Simulation summary

* amorphous In-Ga-Zn-O (In:Ga:Zn = 1:4:1), Ga atom (bonded to 4 O; 3.08 Å from the defect) at an O vacancy holding one H (charge +1; as H on metal; the missing O was bonded to 1 In and 2 Ga; nearest metals Ga at 2.0 Å, In at 2.1 Å, Ga at 2.2 Å, Ga at 3.1 Å and In at 3.6 Å): LAK on r²SCAN geometries (remark: such values missed their lab check; a learned potential made the glass) ⁷¹Ga NMR quadrupolar coupling parameter C_Q 21.6 MHz
* reaction Ir(hfac)(CO)2(g) + 9/7 (CH3)3CNH2(g) → Ir(s) + 24/7 C2H2(g) + 9/7 HCN(g) + 4 CO(g) + 1/2 H2(g) + 6 HF(g), hfac: hexafluoroacetylacetonate: rev-vdW-DF2 (remark: this method missed its lab check, putting depositions too far uphill) ΔE_elec of reaction 13.07 eV, reaction free energy at 200 °C with each gas at 1 bar 2.38 eV, reaction free energy at 300 °C with each gas at 1 bar 0.40 eV, reaction free energy at 400 °C with each gas at 1 bar -1.59 eV
* monoclinic hafnium oxide (P2_1/c), scandium atom occupying a hafnium lattice site next to a titanium atom occupying a hafnium lattice site (ScHf–TiHf), charge 0, spin 1/2, about C1 symmetry, nucleus: Hf with 7 O at 2.03 to 2.22 Å, 2.15 Å from the atom with the most spin: DD-PBE0 on HSE06 geometries (remark: a lower, rearranged state exists) N↑ − N↓ in the atom's Voronoi cell -0.012 electrons
* amorphous In-Ga-Zn-O (In:Ga:Zn = 5:1:6), Zn atom (bonded to 4 O; 3.34 Å from the defect) at an O vacancy (charge +2; the missing O was bonded to 3 In; nearest metals In at 2.1 Å, In at 2.3 Å, In at 2.4 Å, In at 3.0 Å and In at 3.2 Å): r²SCAN (remark: not checked against measurements; a learned potential made the glass; without the cell's charged background, about 0.2 eV higher per unit of positive charge; with the core hole its sign may differ) initial-state Zn 1s core-level binding energy shift relative to the Zn average in the defect-free film 0.13 eV, change in the atom's initial-state Zn 1s binding energy on introducing the defect 0.04 eV
* gaseous RuH2(PF3)3, name: dihydridotris(trifluorophosphine)ruthenium: G0W0@ωB97X-D3(BJ)//ωB97X-D3(BJ) (remark: not checked against measurements) ionisation energy of occupied level 7, counted from the highest, degenerate levels grouped 14.6 eV, ionisation energy of occupied level 8, counted from the highest, degenerate levels grouped 16.1 eV, ionisation energy of occupied level 9, counted from the highest, degenerate levels grouped 16.5 eV, ionisation energy of occupied level 10, counted from the highest, degenerate levels grouped 17.6 eV, ionisation energy of occupied level 11, counted from the highest, degenerate levels grouped 18.7 eV, ionisation energy of occupied level 12, counted from the highest, degenerate levels grouped 19.1 eV
* (110) surface of MgF2, ligand transfer F* + SiCl(CH3)3 → Cl* + SiF(CH3)3, which hands Cl to a top Mg atom (originally bonded to 5 F), cell area 1.58 nm²: r²SCAN+rVV10 (remark: not checked against measurements) lowest bound-state energy found, referenced to the separated reactants -1.46 eV
* Ni2Al3 (P-3m1), rhenium diffusing by the vacancy mechanism, substitutional on the Ni site, paired with a Ni vacancy, chemical potentials limited by the elemental phases or spontaneous vacancy formation, competing compounds neglected: r²SCAN (remark: this method missed its lab check; diffusion in real samples may be far faster) activation energy of diffusion with equilibrium vacancies, Ni-rich 4.38 eV, activation energy of diffusion with equilibrium vacancies, Al-rich 2.78 eV
* bare (111)-oriented rhodium surface, C atom (bonded to 3 H, and to 3 Rh of the surface) of intact adsorbed CH3, coverage 1.01 × 10¹⁴ cm⁻²: r²SCAN ΔSCF on r²SCAN+rVV10 geometries (remark: not checked against measurements) XPS chemical shift of C 1s vs. C bonded to 4 H in CH4(g) (adsorbate-free surface work function added) -1.69 eV, initial-state C 1s binding energy shift (vs. C bound to 4 H in gaseous CH4, work function of the adsorbate-free surface added) 2.59 eV, final-state (FS) term of the C 1s CLS (ref. C bound to 4 H in CH4 gas, adsorbate-free surface WF added) -4.28 eV
* Al(CH3)3Cl* + RuCl(CO)3* → Ru(CH3)Cl(CO)3* + Al(CH3)2Cl* step on the (110) surface of RuAl with mixed Al/Ru termination: RPBE//rev-vdW-DF2 (remark: this method puts whole depositions too far uphill) reaction energy with each species adsorbed separately -1.08 eV
* bulk CdTe (F-43m) in which 6.25% of the tellurium sites are occupied by iodine (impurity density 9.0×10²⁰ cm⁻³), periodic dopant array, charge state q = 0, cell fixed to the undoped r2SCAN+rVV10 lattice, no SOC: HSE06 on r²SCAN geometries (remark: not checked against measurements) relative band velocity at EF (doped/undoped, with the dopant-array band-folding correction) 1, unfolded-band spectral weight at kF 96 %, projection of the band onto I atoms at the Fermi surface 3.0 %, replaced-atom character of the undoped band at the Fermi surface 2.9 %
* polar orthorhombic (Pca21) HfO2 with Ce on 12.5% of the cation sites, (001) film at 0% biaxial strain, one quasi-random Hf28Ce4O64 cell, uniform polarization reversal with oxygen crossing the cation planes, through Pbcm: DFT-LDA (remark: the same calculation in r2SCAN+rVV10 missed its lab check; real films switch at far lower fields) homogeneous-switching coercive field from the path's steepest slope, forward 17.1 MV/cm, ideal coercive field from the steepest point of the switching energy profile, backward 17.3 MV/cm
* otherwise adsorbate-free AlAs(110) surface, reaction In(CH3)2* → InCH3* + CH3* (decomposition of an adsorbed fragment; the group's CH3 moves to a surface Al atom that is three or more bonds from its site, and its In atom bonds to a surface As atom that is two bonds from its site) at two bonded surface atoms (Al-CH3 and As-In(CH3)2), surface supercell of 1.36 nm²: transition-state theory on HSE06-D3(BJ)//r²SCAN+rVV10 (remark: r2SCAN+rVV10 missed its lab check on barriers) log₁₀ of the first-order rate constant for barrier crossing at 400 °C, in s⁻¹ 10.4, log₁₀ of the first-order rate constant for barrier crossing at 550 °C, in s⁻¹ 10.7, log₁₀ of the first-order rate constant for barrier crossing at 700 °C, in s⁻¹ 11.0